Simulation summary

Compound	Space group	Functional	Volume [Å³/atom]
LaZr3	Pmm2	rev-vdW-DF2	25.7